Computed values

With DFT (r2SCAN), we obtain for a Ga atom (bonded to 4 O; 3.42 Å from the defect) at an O vacancy holding one H (charge +1; as H on metal; the missing O was bonded to 1 Ga and 2 Zn; nearest metals Zn at 1.9 Å, Zn at 2.1 Å, Ga at 2.1 Å, Zn at 2.8 Å and In at 3.3 Å) in InGaZnO4 in the amorphous phase (remark: not checked against measurements; a learned potential made the glass; includes a lasting rearrangement of the glass; without the cell's charged background, about 0.2 eV higher per unit of positive charge; with the core hole its sign may differ) a Ga 1s binding energy shift in the initial-state approximation, relative to the Ga mean in the pristine film of 0.19 eV and an initial-state chemical shift of the Ga 1s XPS binding energy from the same atom's defect-free value of 0.36 eV.